Task: estimate the LDA result for a Mg2Cd3Se2Te3(010) slab (Imm2) (slab thickness = 4.5 Å) (remark: doubtful: it includes the strain energy of another functional's geometry).
Answer: γ_surf 0.4 J/m2